Compound, Space group, Functional, Result
As2CsHfTe4Zr3, Pm, r²SCAN, calculated density 6.02 g/cm3; ΔE vs. competing phases -20 meV atom⁻¹; atomization energy per atom 4.77 eV per atom; Fermi-level density of states 0.35 per eV per atom
Hg2O, Cm, r²SCAN+D4, cell volume per atom 19.2 Å³/atom